Calculated properties

## strontium lead oxide Sr₃PbO₄ in Amm2, orthorhombic
HSE results
remark: without LO-TO splitting
ω_max(Γ): 292 1/cm